Simulation summary

EAM (force field) run on cubic PtAu7 (Fm-3m, cubic) (remark: without LO-TO splitting) finished: top optical phonon = 130 cm-1